{"formula": "As2 In6 N1 P3", "sg": "Cm, monoclinic", "xc": "DFT-r2SCAN", "unit-cell edge length a [Å]": 15.27, "lattice constant b [Å]": 4.112, "unit-cell parameter c [Å]": 9.802, "ρ_calc [g/cm3]": 5.304, "mean NN distance [Å]": 2.445, "cell angle beta (conventional cell) [deg]": 105.8}
{"formula": "Al1 C2 Hf4 Se1", "sg": "P-6m2, hexagonal", "case": "Te_Se, substituted fraction x = 1/4", "xc": "DFT-PBEsol", "density of states within about 0.4 eV of the Fermi energy [states/eV per atom]": 0.246}
{"formula": "Al1 Ti4 (100) surface", "sg": "Imma, orthorhombic", "case": "film thickness 8.8 Å", "xc": "r²SCAN+D3(BJ)", "surface energy per unit area [J m-2]": 2.47}
{"formula": "Cu4 Pd3", "sg": "R-3, rhombohedral", "xc": "rSCAN", "remark": "doubtful", "density of states within about 0.4 eV of the Fermi energy [states/eV per atom]": 0.452}